DFT results

formula, case, theory, remark, result
B-substituted wurtzite AlN (4.17% cation-site substitution), "0% biaxially strained (0001) film, disorder represented by a single Al₄₆B₂N₄₈ SQS, concerted polarization flip through the flat-layered hexagonal structure", r2SCAN meta-GGA, -, spontaneous polarization (half the charge switched along c) 136.8 μC/cm²
Y-substituted wurtzite GaN (16.7% cation-site substitution), "-3% biaxially strained (0001) film, disorder represented by a single Ga₄₀Y₈N₄₈ SQS, concerted polarization flip through the flat-layered hexagonal structure", r2SCAN meta-GGA, -, spontaneous polarization (half the charge switched along c) 134.2 μC/cm²
B-substituted wurtzite GaN (8.33% cation-site substitution), "-3% biaxially strained (0001) film, disorder represented by a single Ga₄₄B₄N₄₈ SQS, concerted polarization flip through the flat-layered hexagonal structure", GGA-PBEsol, -, spontaneous polarization (half the charge switched along c) 150.6 μC/cm²
wurtzite GaN with B on 16.7% of the cation sites, "(0001) film at -3% biaxial strain, one quasi-random Ga40B8N48 cell, uniform polarization reversal through the layered hexagonal structure", DFT-LDA, -, spontaneous polarization (half the charge switched along c) 157.4 μC/cm²
wurtzite Al0.75Sc0.25N with Y on 8.33% of the cation sites, "(0001) film at -1% biaxial strain, one quasi-random Al32Sc12Y4N48 cell, uniform polarization reversal through the layered hexagonal structure", DFT-LDA, -, spontaneous polarization (half the charge switched along c) 114.7 μC/cm²
Sc-substituted wurtzite AlN (27.1% cation-site substitution), "-1% biaxially strained (0001) film, disorder represented by a single Al₃₅Sc₁₃N₄₈ SQS, concerted polarization flip through the flat-layered hexagonal structure", GGA-PBEsol, -, spontaneous polarization (half the charge switched along c) 121.1 μC/cm²
wurtzite Al0.67Sc0.33N with Ga on 16.7% of the cation sites, "stress-free, one quasi-random Al24Sc16Ga8N48 cell, uniform polarization reversal through the layered hexagonal structure", DFT-LDA, -, spontaneous polarization (half the charge switched along c) 112.6 μC/cm²
wurtzite GaN with Sc on 33.3% of the cation sites, "(0001) film at +2% biaxial strain, one quasi-random Ga32Sc16N48 cell, uniform polarization reversal through the layered hexagonal structure", GGA-PBEsol, -, spontaneous polarization (half the charge switched along c) 105.6 μC/cm²
Gd-substituted wurtzite Al₀.₇₅Sc₀.₂₅N (4.17% cation-site substitution), "σ = 0, Al₃₄Sc₁₂Gd₂N₄₈ SQS (one configuration), homogeneous P reversal, wurtzite → h-BN-like → inverted wurtzite", DFT-LDA, -, spontaneous polarization (half the charge switched along c) 113.7 μC/cm²
Sc-substituted wurtzite AlN (8.33% cation-site substitution), "-1% biaxially strained (0001) film, disorder represented by a single Al₄₄Sc₄N₄₈ SQS, concerted polarization flip through the flat-layered hexagonal structure", r2SCAN meta-GGA, -, spontaneous polarization (half the charge switched along c) 134.3 μC/cm²
Y-substituted wurtzite AlN (16.7% cation-site substitution), "-2% biaxially strained (0001) film, disorder represented by a single Al₄₀Y₈N₄₈ SQS, concerted polarization flip through the flat-layered hexagonal structure", GGA-PBEsol, -, spontaneous polarization (half the charge switched along c) 130.2 μC/cm²
Gd-substituted wurtzite GaN (16.7% cation-site substitution), "+2% biaxially strained (0001) film, disorder represented by a single Ga₄₀Gd₈N₄₈ SQS, concerted polarization flip through the flat-layered hexagonal structure", r²SCAN+rVV10, -, spontaneous polarization (half the charge switched along c) 112.1 μC/cm²; mean travel of the anions relative to the cations 1.156 Å; effective charge of an anion over its travel -3.06 e
Mg-substituted wurtzite ZnO (16.7% cation-site substitution), "+2% biaxially strained (0001) film, disorder represented by a single Zn₄₀Mg₈O₄₈ SQS, concerted polarization flip through the flat-layered hexagonal structure", r²SCAN+rVV10, -, spontaneous polarization (half the charge switched along c) 75.0 μC/cm²; mean travel of the anions relative to the cations 1.084 Å; effective charge of an anion over its travel -2.05 e
B-substituted wurtzite Al₀.₇₅Sc₀.₂₅N (8.33% cation-site substitution), "0% biaxially strained (0001) film, disorder represented by a single Al₃₂Sc₁₂B₄N₄₈ SQS, concerted polarization flip through the flat-layered hexagonal structure", r²SCAN+rVV10, -, spontaneous polarization (half the charge switched along c) 122.2 μC/cm²; mean travel of the anions relative to the cations 1.114 Å; effective charge of an anion over its travel -3.02 e
"o-HfO₂ (Pca2₁, polar)", "(011) film, biaxial strain ε = -3%, uniform switching, oxygen passing through the cation planes via the Pbcm structure", r2SCAN meta-GGA, not checked against measurements, spontaneous polarization (half the charge switched along c) 66.8 μC/cm²
Gd-substituted wurtzite AlN (41.7% cation-site substitution), "σ = 0, Al₂₈Gd₂₀N₄₈ SQS (one configuration), homogeneous P reversal, wurtzite → h-BN-like → inverted wurtzite", GGA-PBEsol, -, spontaneous polarization (half the charge switched along c) 101.2 μC/cm²
B-substituted wurtzite AlN (8.33% cation-site substitution), "+1% biaxially strained (0001) film, disorder represented by a single Al₄₄B₄N₄₈ SQS, concerted polarization flip through the flat-layered hexagonal structure", r²SCAN+rVV10, -, spontaneous polarization (half the charge switched along c) 134.3 μC/cm²; mean travel of the anions relative to the cations 1.131 Å; effective charge of an anion over its travel -2.99 e
wurtzite ZnO with Sc on 4.17% of the cation sites and compensating vacancies on 2.08% of the cation sites, "stress-free, one quasi-random Zn45Sc2O48 cell, uniform polarization reversal through the layered hexagonal structure", GGA-PBEsol, -, spontaneous polarization (half the charge switched along c) 83.2 μC/cm²
wurtzite AlN with B on 16.7% of the cation sites, "(0001) film at -3% biaxial strain, one quasi-random Al40B8N48 cell, uniform polarization reversal through the layered hexagonal structure", r2SCAN meta-GGA, -, spontaneous polarization (half the charge switched along c) 155.6 μC/cm²
Sc-substituted wurtzite GaN (25% cation-site substitution), "-2% biaxially strained (0001) film, disorder represented by a single Ga₃₆Sc₁₂N₄₈ SQS, concerted polarization flip through the flat-layered hexagonal structure", DFT-LDA, -, spontaneous polarization (half the charge switched along c) 133.5 μC/cm²
wurtzite GaN with Gd on 8.33% of the cation sites, "(0001) film at +3% biaxial strain, one quasi-random Ga44Gd4N48 cell, uniform polarization reversal through the layered hexagonal structure", DFT-LDA, -, spontaneous polarization (half the charge switched along c) 117.3 μC/cm²
Sc-substituted wurtzite AlN (25% cation-site substitution), "+1% biaxially strained (0001) film, disorder represented by a single Al₃₆Sc₁₂N₄₈ SQS, concerted polarization flip through the flat-layered hexagonal structure", GGA-PBEsol, -, spontaneous polarization (half the charge switched along c) 108.8 μC/cm²
wurtzite-structure GaN with an overall cation-site Sc fraction of 50% and the dopants placed only in every other basal plane, "mechanically free, Ga₂₄Sc₂₄N₄₈ cell, homogeneous polarity inversion along the layered hexagonal pathway", r2SCAN meta-GGA, -, spontaneous polarization (half the charge switched along c) 108.0 μC/cm²
wurtzite Al0.83Sc0.17N with compensating vacancies on 2.08% of the cation sites and compensating vacancies on 2.08% of the N sites, "stress-free, one quasi-random Al39Sc8N47 cell, uniform polarization reversal through the layered hexagonal structure", GGA-PBEsol, -, spontaneous polarization (half the charge switched along c) 114.0 μC/cm²